Computed values

The reaction As-As + H2O → As-OH + H-As of one molecule with one As-As bond in amorphous-phase As2Se3 (at one 2.48 Å bond picked as typical, with the attacked As bonded to 2 Se and 1 As, and the leaving As to 2 Se and 1 As at angles of 87° and 88° to the bond, at the transition state) was studied in r2SCAN+rVV10 (remark: a learned potential made the glass; other bonds change too), where its imaginary vibrational frequency with the remaining glass atoms frozen equals 271 1/cm, its d(As_attacked–As_leaving) equals 3.65 angstrom, its interatomic distance from the attacked As center to the O of the reacting molecule equals 1.99 angstrom, its distance between the O of the molecule and the transferred H equals 1.16 angstrom and its distance of the transferred hydrogen atom from the leaving arsenic atom equals 1.81 angstrom.

the gas-phase ion-pair formation e⁻ + BCl2(NMe3) → BCl2⁻ + NMe3⁺ + e⁻ was studied in PBE0-D3(BJ)//ωB97X-D3(BJ) (remark: not checked against measurements), where its 0 K thermochemical threshold energy equals 7.86 eV.

Within HSE06 on r2SCAN+rVV10 geometries, a 3-layer stack of MoSe2 in AbA BcB AbA stacking (sites lettered from the bottom, anions in capitals, in an applied vertical field D/ε0, positive upward, atoms held fixed) (remark: not checked against measurements) is found to have a calculated energy gap in an applied field of -2 V/nm of 1.394 eV, a calculated energy gap in an applied field of 0 V/nm of 1.625 eV and a calculated energy gap in an applied field of 2 V/nm of 1.394 eV.

An O atom (in C8H8O2Ru; bonded to C) of the adsorbed product of the step Ru(chd)(CO)3 → Ru(chd)(CO)2* + CO (chd = 1,3-cyclohexadiene) on surface-hydroxylated m-HfO2(-111) (2.3 OH_t and 2.3 OH_br per nm²) (coverage 0.76 × 10¹⁴ cm⁻²) was studied in r2SCAN ΔSCF on r2SCAN+rVV10 geometries (remark: its lab check passed, but had no case like this; the product may have lower forms), where its EB(O 1s) (adsorbate-free surface E_vac = 0, calibrated to one experimental line) equals 538.15 eV, its ΔBE(O 1s) vs. the substrate peak equals 2.94 eV, its initial-state contribution to the O 1s core-level shift relative to the substrate peak equals 2.10 eV and its O 1s XPS shift due to final-state effects, measured from the substrate's own peak equals 0.84 eV.

the Ar + Cd system (two neutral atoms in free space) (lowest state found, referenced to the free atoms) was studied in scalar-relativistic ωB97M-V (remark: not checked against measurements), where its pair potential V(r) at r = 0.25 Å equals 9074.6 eV, its pair potential V(r) at r = 0.3 Å equals 6063.1 eV, its pair potential V(r) at r = 0.35 Å equals 4140.5 eV, its pair potential V(r) at r = 0.4 Å equals 2897.0 eV, its pair potential V(r) at r = 0.5 Å equals 1558.5 eV and its pair potential V(r) at r = 0.6 Å equals 917.1 eV.

Within TASK, interstitial hydrogen near the interface between Si3N4 and Si(001) (0.3 Å into the Si from interface 2, bonded to 1 N at charge +1, bonded to 1 N at charge -1) (remark: one site in one model; one charge is only metastable; the H stays a proton, with its electrons on the stack's own atoms; the same calculation in HSE06 missed its lab check) is found to have a (0/-1) charge transition level above the Si VBM of 1.02 eV.

Within DFT (r2SCAN), a Ga atom (bonded to 5 O; to 6 O without the defect; 2.49 Å from the defect) at an O vacancy (charge +2; the missing O was bonded to 1 In and 2 Ga; nearest metals Ga at 2.0 Å, In at 2.4 Å, Ga at 2.5 Å, Ga at 3.4 Å and Ga at 3.7 Å) in amorphous In-Ga oxide (In:Ga = 1:5) (remark: such values missed their lab check; a learned potential made the glass; the structure isn't a minimum in HSE06; includes a lasting rearrangement of the glass) is found to have a gallium-71 quadrupolar coupling C_Q of 24.4 MHz and an electric field gradient asymmetry parameter of 0.47.

The reaction O-[C3H9Si]* + AlMe3 → O-AlMe2* + [C3H9Si]Me (AlMe3 = trimethylaluminium) at a full inhibitor layer of (dimethylamino)trimethylsilane (bound by SiMe3(NMe2) + H* → SiC3H9* + C2H7N; 2.8 per nm²) on amorphous SiO2 with 4.1 OH per nm² (1.45 nm² cell, gas at 10 Pa) was studied in transition-state theory on optB88-vdW//r2SCAN+rVV10 (remark: not checked against measurements; one patch of a glass that a learned potential made; the slab has a lower form; with estimated vibrations), where its log10 of the site-normalized net reaction rate in s⁻¹ at 150 °C, with competing channels neglected equals -16.6, its log10 of the site-normalized net reaction rate in s⁻¹ at 250 °C, with competing channels neglected equals -14.1 and its log10 of the site-normalized net reaction rate in s⁻¹ at 350 °C, with competing channels neglected equals -12.3.

Within RPBE//r2SCAN+rVV10, the reaction H(g) → H(surface) on H adsorbed on clean RuAl(110), coverage 8.0 nm⁻² (surface area of 1.00 nm² per cell) (remark: r2SCAN+rVV10 missed its lab check; r2SCAN+rVV10's magnetism here may be an artefact) is found to have a mean ΔE_rxn from zero up to this coverage of -2.87 eV.

Fe_i in corundum (Al2O3) was studied in hybrid DFT (HSE06) (remark: a lower state may be missing; less sure for a partly filled d or f shell; the host's gap may be too narrow; this method missed its lab check), where its E(3+/2+) - E_VBM equals 1.93 eV, its E_CBM - E(3+/2+) equals 6.18 eV, its E(2+/+) - E_VBM equals 4.62 eV, its E_CBM - E(2+/+) equals 3.49 eV, its E(+/0) - E_VBM equals 6.72 eV and its E_CBM - E(+/0) equals 1.39 eV.

Nd-doped rutile TiO2 with 2 Nd replacing Ti and 1 O vacancy per 16 formula units (configuration: lowest energy found, geometry: stress-free, space group: P1, axes: ideal rutile with a ≤ b, single domain, 0 K, fixed strain) was studied in DFT (LDA) (remark: the same calculation in r2SCAN+rVV10 missed its lab check; the rutile cell is partly reconstructed; the rutile cell can't hold a distortion that may lower it; the cell is polar, so this may be a frozen ferroelectric's response; undoped rutile TiO2 comes out much too soft), where its average static permittivity ⟨εs⟩ equals 73.2, its static κ along the a axis equals 42.8, its static permittivity in the b direction equals 55.3 and its static dielectric constant along c equals 122.

Within PBEsol + Landauer transport, the Σ5 (210) twin boundary in B20 CoSi (remark: the same calculation in r2SCAN missed its lab check on pure metals' clean boundaries; sensitive to the cell, as the crystal has few channels; its magnetic state is unsure) is found to have a spin-up RA product of 65.0 fΩ m² and a specific resistance, ↓ spin channel only of 64.5 fΩ m².

dichloro(tetramethylethylenediamine)cobalt adsorbed on bare Cu(111) (molecular adsorption, coverage 1.14 nm⁻²) was studied in rev-vdW-DF2 (remark: partly dissociated, with a bond stretched by over 18%; at best metastable, as a reacted form is lower in r2SCAN+rVV10), where its shortest Co_ads–Cu_surf bond distance equals 2.42 angstrom.

the aqueous reaction HCl + GeF3(OSiH3) → SiH3(OH) + GeF3Cl (undissociated molecules at 1 mol/L in pure water, no explicit solvent) was studied in LC-ωPBE-D3(BJ)/SMD//B3LYP-D4 (remark: checked against only a few measurements), where its reaction Gibbs energy ΔrG at 25 °C equals -13.8 kJ/mol.

vacant O site in amorphous In–Zn oxide (In:Zn = 5:1) (mean of O bonded to 2 In and 1 Zn) was studied in DFT (r2SCAN) (remark: a learned potential made the glass; not checked against measurements), where its energy relative to the mean O site, charge state +2 equals -0.19 eV.

NH3 adsorbed on bare wurtzite-phase ZnO(10-10) (molecular adsorption, coverage 0.75 nm⁻²) was studied in r2SCAN+rVV10, where its adsorption energy, negative when adsorption is favourable equals -1.46 eV.

An O atom (of a hydroxyl; neighbours In at 2.17 Å (which has 5 O), Zn at 2.26 Å (6 O), In at 2.27 Å (5 O); H at 0.971 Å; 0.97 Å from the defect) at interstitial H (charge +1; as a hydroxyl; nearest metals In at 2.5 Å, In at 2.6 Å, Zn at 2.7 Å, In at 2.8 Å and Zn at 2.8 Å) in a-InGaZnO (In:Ga:Zn = 1:1:2) was studied in HSE06 on r2SCAN geometries (remark: such values missed their lab check; a learned potential made the glass), where its ¹⁷O quadrupolar coupling constant C_Q equals -6.41 MHz and its electric field gradient asymmetry parameter equals 0.27.

Within r2SCAN+rVV10, AlN(10-10), with one OH on each top Al and one H on each top N, after replacing 4.3 OH per nm² by F (surface area of 0.93 nm² per cell) (remark: the starting surface has a lower form) is found to have a q_F from Bader charge analysis, averaged over added F with 1 Al in the first coordination shell of -0.89 e and a mean bonded F-Al interatomic distance, added F attached to 1 Al of 1.668 angstrom.

Within r2SCAN+rVV10, wurtzite ZnO co-doped with Li (4.17% of cation sites) and Sc (4.17% of cation sites) (0 GPa, Zn44Li2Sc2O48 quasirandom supercell, single configuration) (remark: not checked against measurements) is found to have a cell parameter a of 3.234 angstrom and a c of 5.180 angstrom.

Within LC-ωPBE-D3(BJ)/SMD//B3LYP-D4, the aqueous cleavage of the Zn-O bond of Zn(OH)(H2O)2-OZn(OH)(H2O)2 (a cluster model of an oxide of In, Ga, Zn or Sn, such as IGZO or ITO) by acid hydrolysis with H3O⁺ (1 M etchant, +3 explicit H2O, hydrolytic cleavage) (remark: this method missed its lab check; a structure keeps a stray imaginary mode; the metal has fewer neighbors than in many solids, so may react far more easily than its film; the metal may hold too few waters; ωB97M-V's barriers on metals are below measured ones; forms with a further bridge, which can be much lower, were left out) is found to have a Gibbs energy of activation at 25 °C taken as the largest increase from the reactants or any preceding minimum of 28.9 kJ/mol and a decadic logarithm of the Eyring–Polanyi rate per bond in s⁻¹ at 25 °C with etchant at 1 mol dm⁻³ of 7.7.

Within LAK on r2SCAN geometries, a Zn atom (bonded to 4 O; 3.75 Å from the defect) at an O vacancy holding one H (charge -1; as H on metal; the missing O was bonded to 1 Ga and 3 Zn; nearest metals Zn at 1.4 Å, Zn at 1.4 Å, Zn at 1.6 Å, Zn at 3.4 Å and Zn at 3.4 Å) in a-InGaZnO (In:Ga:Zn = 1:3:6) (remark: such values missed their lab check; a learned potential made the glass; metals trap two of the electrons, and in HSE06 such forms are almost never as stable as charge +1) is found to have a zinc-67 quadrupolar coupling C_Q of 21.9 MHz.

An O vacancy (charge +1; the missing O was bonded to 1 In and 2 Ga; nearest metals Ga at 1.7 Å, In at 2.0 Å, Ga at 2.4 Å, Zn at 2.7 Å and Ga at 3.6 Å) in amorphous In-Ga-Zn oxide (In:Ga:Zn = 1:2:1) was studied in HSE06 on r2SCAN geometries (remark: not checked against measurements; a learned potential made the glass; this form is never the stable one in HSE06), where its root-mean-square width of the entire electron spin resonance spectrum arising from indium, gallium and hydrogen hyperfine interactions equals 145.8 mT, its RMS field spread σB of the whole In, Ga and H EPR hyperfine pattern about its center of gravity (largest single-nucleus contribution excluded) equals 61.3 mT and its spin PR (fraction of the ~170-atom supercell) equals 0.045.

Within HISS, self-trapped holes (a peroxide at charge +2) in amorphous InGaZnO4 of low density (4.75 g/cm³) (remark: a learned potential made the glass; not checked against measurements, and a related check on crystals missed) is found to have a std. dev. of the (+2/0) CTL over VBM sites of 0.14 eV and a site-to-site standard deviation of the +2/0 thermodynamic transition level measured from the valence band maximum (sites at the valence band edge) of 0.23 eV.

the reactant complex of the gas-phase reaction Mo(cyclo[CH2CHCHCHCHCHCH])(CO)2 + SiF(OH)(OSiH3)2 → MoH(cyclo[CH2CHCHCHCHCHCH])(OSiF(OSiH3)2)(CO)2 (singlet; second reactant: a molecular model of a silanol beside a fluoride; surface modeled: silica) was studied in r2SCAN-D4//ωB97X-D3(BJ) (remark: not checked against measurements), where its enthalpy at 298 K with respect to the infinitely separated reactants equals -92.9 kJ/mol.